First-principles data

| Crystal | Symmetry | Case | Theory | Remark | Average electron effective mass [m_0] |
|---|---|---|---|---|---|
| CaClCs₂I₃ | Immm | - | PBEsol | - | 0.33 |
| Hg₂S₃Zn | Cmc2₁ | - | rMS-RPBEl | - | 0.07 |
| I₂OTa | C2/m | two-dimensional crystal, 2 layers | HISS | - | 0.58 |
| Ba₄CaO₆Sr | C2/m | - | r2SCAN | - | 0.52 |
| In₂MnO₈Te | Cmmm | - | PBEsol | doubtful: the gap is so narrow that the bands may be inverted | 0.87 |
| PdTl2Br6 | Fm-3m | - | r2SCAN | - | 0.40 |
| Al5PSb4 | I-4 | - | LDA | doubtful | 0.34 |
| S₃TeW₂ | Cm | - | rVV10 | - | 0.52 |